Simulation summary

formula; system; functional; shortest Mg-Ru contact [Å]; Mg solute Bader net charge [e]; additional expansion perpendicular to the boundary plane vs. the clean boundary [Å]
Mg at the (11-24)[1-100] symmetric tilt grain boundary in hcp Ru; substitutional at Ru site, 1.55 solute atoms/nm²; DFT (r2SCAN); 2.79; 1.59; 0.05